Computed values

Calculations on a Zr atom (bonded to 6 O at 2.08 to 2.22 Å and 1 H at 2.15 Å; bonded to the added H; 4.8 Å into the amorphous ZrO2 from the interface) at interstitial H (charge -1; 4.0 Å into the amorphous ZrO2 from the interface) in a stack of amorphous ZrO2 on amorphous Al2O3 with hybrid DFT (HSE06) (remark: one small model of the interface; includes a wider rearrangement of the stack) yield an IAO-derived net atomic charge q(Zr) in the ground state of 1.53 e.
With hybrid DFT (HSE06), we obtain for a Zr atom (bonded to 5 O at 1.97 to 2.81 Å; 3.9 Å from the defect's centre; 2.3 Å into the amorphous Hf0.5Zr0.5O2 from the interface) at an O vacancy (charge -2; 5.6 Å into the amorphous Hf0.5Zr0.5O2 from the interface) in a stack of Hf0.5Zr0.5O2 on SiO2 (both amorphous) (remark: one small model of the interface; includes a wider rearrangement of the stack) an IAO-derived net atomic charge q(Zr) in the ground state of 1.34 e.